Within G0W0@ωB97X-D3(BJ)//ωB97X-D3(BJ), gaseous tBuI (name: tert-butyl iodide) is found to have an electron binding energy of occupied level 1, numbered downward from the highest with degenerate levels taken together of 9.3 eV, an electron binding energy of occupied level 2, numbered downward from the highest with degenerate levels taken together of 10.9 eV, an electron binding energy of occupied level 3, numbered downward from the highest with degenerate levels taken together of 12.5 eV, an electron binding energy of occupied level 4, numbered downward from the highest with degenerate levels taken together of 13.6 eV, an electron binding energy of occupied level 5, numbered downward from the highest with degenerate levels taken together of 14.2 eV and an electron binding energy of occupied level 6, numbered downward from the highest with degenerate levels taken together of 15.6 eV.
gaseous Ti(GeH3)(NMe2)3 (name: tris(dimethylamido)(germyl)titanium) was studied in G0W0@ωB97X-D3(BJ)//ωB97X-D3(BJ) (remark: not checked against measurements), where its electron binding energy of occupied level 1, numbered downward from the highest with degenerate levels taken together equals 8.1 eV, its electron binding energy of occupied level 2, numbered downward from the highest with degenerate levels taken together equals 8.6 eV, its electron binding energy of occupied level 3, numbered downward from the highest with degenerate levels taken together equals 10.8 eV, its electron binding energy of occupied level 4, numbered downward from the highest with degenerate levels taken together equals 11.3 eV, its electron binding energy of occupied level 5, numbered downward from the highest with degenerate levels taken together equals 11.4 eV and its electron binding energy of occupied level 6, numbered downward from the highest with degenerate levels taken together equals 13.2 eV.
gaseous Si2Br6 (name: hexabromodisilane) was studied in G0W0@ωB97X-D3(BJ)//ωB97X-D3(BJ), where its electron binding energy of occupied level 1, numbered downward from the highest with degenerate levels taken together equals 10.2 eV, its electron binding energy of occupied level 2, numbered downward from the highest with degenerate levels taken together equals 10.9 eV, its electron binding energy of occupied level 3, numbered downward from the highest with degenerate levels taken together equals 11.5 eV, its electron binding energy of occupied level 4, numbered downward from the highest with degenerate levels taken together equals 11.8 eV, its electron binding energy of occupied level 5, numbered downward from the highest with degenerate levels taken together equals 11.9 eV and its electron binding energy of occupied level 6, numbered downward from the highest with degenerate levels taken together equals 13.5 eV.
Within G0W0@ωB97X-D3(BJ)//ωB97X-D3(BJ), gaseous AsClBr2 (name: dibromochloroarsine) is found to have an electron binding energy of occupied level 1, numbered downward from the highest with degenerate levels taken together of 10.3 eV, an electron binding energy of occupied level 2, numbered downward from the highest with degenerate levels taken together of 10.7 eV, an electron binding energy of occupied level 3, numbered downward from the highest with degenerate levels taken together of 11.1 eV, an electron binding energy of occupied level 4, numbered downward from the highest with degenerate levels taken together of 11.9 eV, an electron binding energy of occupied level 5, numbered downward from the highest with degenerate levels taken together of 12.2 eV and an electron binding energy of occupied level 6, numbered downward from the highest with degenerate levels taken together of 13.4 eV.
gaseous Ni(CO) (name: carbonylnickel) was studied in G0W0@ωB97X-D3(BJ)//ωB97X-D3(BJ) (remark: not checked against measurements), where its electron binding energy of occupied level 1, numbered downward from the highest with degenerate levels taken together equals 7.4 eV, its electron binding energy of occupied level 2, numbered downward from the highest with degenerate levels taken together equals 7.5 eV, its electron binding energy of occupied level 3, numbered downward from the highest with degenerate levels taken together equals 8.1 eV, its electron binding energy of occupied level 4, numbered downward from the highest with degenerate levels taken together equals 15.0 eV, its electron binding energy of occupied level 5, numbered downward from the highest with degenerate levels taken together equals 15.3 eV and its electron binding energy of occupied level 6, numbered downward from the highest with degenerate levels taken together equals 18.5 eV.
Within G0W0@ωB97X-D3(BJ)//ωB97X-D3(BJ), gaseous SiClBrI2 (name: bromochlorodiiodosilane) is found to have an electron binding energy of occupied level 1, numbered downward from the highest with degenerate levels taken together of 9.9 eV, an electron binding energy of occupied level 2, numbered downward from the highest with degenerate levels taken together of 10.2 eV, an electron binding energy of occupied level 3, numbered downward from the highest with degenerate levels taken together of 10.4 eV, an electron binding energy of occupied level 4, numbered downward from the highest with degenerate levels taken together of 10.8 eV, an electron binding energy of occupied level 5, numbered downward from the highest with degenerate levels taken together of 11.1 eV and an electron binding energy of occupied level 6, numbered downward from the highest with degenerate levels taken together of 11.5 eV.
gaseous AlMe3(NMe3) (name: trimethyl(trimethylamine)aluminium) was studied in G0W0@ωB97X-D3(BJ)//ωB97X-D3(BJ), where its electron binding energy of occupied level 1, numbered downward from the highest with degenerate levels taken together equals 9.2 eV.
gaseous ZnCl(OMe) (name: chloro(methoxo)zinc) was studied in G0W0@ωB97X-D3(BJ)//ωB97X-D3(BJ), where its electron binding energy of occupied level 1, numbered downward from the highest with degenerate levels taken together equals 10.4 eV.
Within G0W0@ωB97X-D3(BJ)//ωB97X-D3(BJ), gaseous ZrCl3(Me-amd) (name: trichloro(N,N'-dimethylacetamidinato)zirconium) (remark: not checked against measurements) is found to have an electron binding energy of occupied level 1, numbered downward from the highest with degenerate levels taken together of 9.0 eV, an electron binding energy of occupied level 2, numbered downward from the highest with degenerate levels taken together of 10.9 eV, an electron binding energy of occupied level 3, numbered downward from the highest with degenerate levels taken together of 11.0 eV, an electron binding energy of occupied level 4, numbered downward from the highest with degenerate levels taken together of 11.3 eV, an electron binding energy of occupied level 5, numbered downward from the highest with degenerate levels taken together of 11.7 eV and an electron binding energy of occupied level 6, numbered downward from the highest with degenerate levels taken together of 11.9 eV.
Within G0W0@ωB97X-D3(BJ)//ωB97X-D3(BJ), gaseous LaCl3(PH3) (name: trichloro(phosphine)lanthanum) (remark: not checked against measurements) is found to have an electron binding energy of occupied level 1, numbered downward from the highest with degenerate levels taken together of 11.0 eV, an electron binding energy of occupied level 2, numbered downward from the highest with degenerate levels taken together of 11.3 eV, an electron binding energy of occupied level 3, numbered downward from the highest with degenerate levels taken together of 11.8 eV, an electron binding energy of occupied level 4, numbered downward from the highest with degenerate levels taken together of 12.2 eV, an electron binding energy of occupied level 5, numbered downward from the highest with degenerate levels taken together of 15.3 eV and an electron binding energy of occupied level 6, numbered downward from the highest with degenerate levels taken together of 22.4 eV.
Within G0W0@ωB97X-D3(BJ)//ωB97X-D3(BJ), gaseous Co(NH2)(cod) (name: amido(1,5-cyclooctadiene)cobalt) (remark: not checked against measurements) is found to have an electron binding energy of occupied level 1, numbered downward from the highest with degenerate levels taken together of 6.8 eV, an electron binding energy of occupied level 2, numbered downward from the highest with degenerate levels taken together of 7.0 eV, an electron binding energy of occupied level 3, numbered downward from the highest with degenerate levels taken together of 7.2 eV, an electron binding energy of occupied level 4, numbered downward from the highest with degenerate levels taken together of 7.3 eV, an electron binding energy of occupied level 5, numbered downward from the highest with degenerate levels taken together of 7.7 eV and an electron binding energy of occupied level 6, numbered downward from the highest with degenerate levels taken together of 8.0 eV.
Within G0W0@ωB97X-D3(BJ)//ωB97X-D3(BJ), gaseous SnH2(py) (name: dihydrido(pyridine)tin) is found to have an electron binding energy of occupied level 1, numbered downward from the highest with degenerate levels taken together of 7.4 eV.
gaseous WO2(NH2)2 (name: diamidodioxotungsten) was studied in G0W0@ωB97X-D3(BJ)//ωB97X-D3(BJ) (remark: not checked against measurements), where its electron binding energy of occupied level 1, numbered downward from the highest with degenerate levels taken together equals 10.1 eV, its electron binding energy of occupied level 2, numbered downward from the highest with degenerate levels taken together equals 11.0 eV, its electron binding energy of occupied level 3, numbered downward from the highest with degenerate levels taken together equals 11.1 eV, its electron binding energy of occupied level 4, numbered downward from the highest with degenerate levels taken together equals 11.9 eV, its electron binding energy of occupied level 5, numbered downward from the highest with degenerate levels taken together equals 12.8 eV and its electron binding energy of occupied level 6, numbered downward from the highest with degenerate levels taken together equals 13.3 eV.
Within G0W0@ωB97X-D3(BJ)//ωB97X-D3(BJ), gaseous Rh(C2H4) (name: (ethylene)rhodium) (remark: not checked against measurements) is found to have an electron binding energy of occupied level 1, numbered downward from the highest with degenerate levels taken together of 7.0 eV, an electron binding energy of occupied level 2, numbered downward from the highest with degenerate levels taken together of 7.1 eV, an electron binding energy of occupied level 3, numbered downward from the highest with degenerate levels taken together of 7.4 eV, an electron binding energy of occupied level 4, numbered downward from the highest with degenerate levels taken together of 7.8 eV, an electron binding energy of occupied level 5, numbered downward from the highest with degenerate levels taken together of 8.2 eV and an electron binding energy of occupied level 6, numbered downward from the highest with degenerate levels taken together of 8.3 eV.
gaseous AsH2(SiH3) (name: (silyl)arsine) was studied in G0W0@ωB97X-D3(BJ)//ωB97X-D3(BJ), where its electron binding energy of occupied level 1, numbered downward from the highest with degenerate levels taken together equals 9.8 eV, its electron binding energy of occupied level 2, numbered downward from the highest with degenerate levels taken together equals 11.4 eV, its electron binding energy of occupied level 3, numbered downward from the highest with degenerate levels taken together equals 12.4 eV, its electron binding energy of occupied level 4, numbered downward from the highest with degenerate levels taken together equals 13.0 eV, its electron binding energy of occupied level 5, numbered downward from the highest with degenerate levels taken together equals 13.4 eV and its electron binding energy of occupied level 6, numbered downward from the highest with degenerate levels taken together equals 17.6 eV.
gaseous GaMe2(NH2) (name: amidodimethylgallium) was studied in G0W0@ωB97X-D3(BJ)//ωB97X-D3(BJ), where its electron binding energy of occupied level 1, numbered downward from the highest with degenerate levels taken together equals 9.5 eV.
gaseous BCl2(OH2) (name: aquadichloroboron) was studied in G0W0@ωB97X-D3(BJ)//ωB97X-D3(BJ) (remark: not checked against measurements), where its electron binding energy of occupied level 1, numbered downward from the highest with degenerate levels taken together equals 7.5 eV, its electron binding energy of occupied level 2, numbered downward from the highest with degenerate levels taken together equals 11.3 eV, its electron binding energy of occupied level 3, numbered downward from the highest with degenerate levels taken together equals 11.7 eV, its electron binding energy of occupied level 4, numbered downward from the highest with degenerate levels taken together equals 12.2 eV, its electron binding energy of occupied level 5, numbered downward from the highest with degenerate levels taken together equals 12.4 eV and its electron binding energy of occupied level 6, numbered downward from the highest with degenerate levels taken together equals 12.9 eV.
Within G0W0@ωB97X-D3(BJ)//ωB97X-D3(BJ), gaseous MoO2(acac)2 (name: bis(acetylacetonato)dioxomolybdenum) (remark: not checked against measurements) is found to have an electron binding energy of occupied level 1, numbered downward from the highest with degenerate levels taken together of 9.0 eV, an electron binding energy of occupied level 2, numbered downward from the highest with degenerate levels taken together of 10.0 eV, an electron binding energy of occupied level 3, numbered downward from the highest with degenerate levels taken together of 10.3 eV, an electron binding energy of occupied level 4, numbered downward from the highest with degenerate levels taken together of 11.0 eV, an electron binding energy of occupied level 5, numbered downward from the highest with degenerate levels taken together of 11.3 eV and an electron binding energy of occupied level 6, numbered downward from the highest with degenerate levels taken together of 11.8 eV.
gaseous MoBr(CO)4 (name: bromotetracarbonylmolybdenum) was studied in G0W0@ωB97X-D3(BJ)//ωB97X-D3(BJ) (remark: not checked against measurements), where its electron binding energy of occupied level 1, numbered downward from the highest with degenerate levels taken together equals 8.2 eV, its electron binding energy of occupied level 2, numbered downward from the highest with degenerate levels taken together equals 8.5 eV, its electron binding energy of occupied level 3, numbered downward from the highest with degenerate levels taken together equals 8.6 eV, its electron binding energy of occupied level 4, numbered downward from the highest with degenerate levels taken together equals 8.7 eV, its electron binding energy of occupied level 5, numbered downward from the highest with degenerate levels taken together equals 8.9 eV and its electron binding energy of occupied level 6, numbered downward from the highest with degenerate levels taken together equals 10.4 eV.
Within G0W0@ωB97X-D3(BJ)//ωB97X-D3(BJ), gaseous SiH2F(NsBu2) (name: (di-sec-butylamino)fluorosilane) is found to have an electron binding energy of occupied level 1, numbered downward from the highest with degenerate levels taken together of 8.8 eV, an electron binding energy of occupied level 2, numbered downward from the highest with degenerate levels taken together of 11.3 eV, an electron binding energy of occupied level 3, numbered downward from the highest with degenerate levels taken together of 11.8 eV, an electron binding energy of occupied level 4, numbered downward from the highest with degenerate levels taken together of 12.1 eV, an electron binding energy of occupied level 5, numbered downward from the highest with degenerate levels taken together of 12.2 eV and an electron binding energy of occupied level 6, numbered downward from the highest with degenerate levels taken together of 12.6 eV.